* SnZr3O8 (P-43m): hybrid DFT (HSE06) calculated band gap 5.83 eV
* Sn5Mg (P-62m), neutral vacancy on the Sn sublattice (V_Sn) (next to 2 Mg and 10 Sn), 36-atom supercell, Mg-rich conditions: DFT (r2SCAN) (remark: doubtful: the cells may differ in a second way, such as a distortion that only some of them made, so their differences needn't come from the stated change) formation energy 0.28 eV
* AgSb2Te4 (R-3m), nanosheet, 1-layer: DFT (r2SCAN) work function 4.89 eV
* Al3FeSi2 (Pbcn), Zn dopant on an Al site (Zn_Al) (10-fold site), 1 of 12 replaced: vdW-DF-C09 density of states within about 0.4 eV of the Fermi level 0.273 states/eV per atom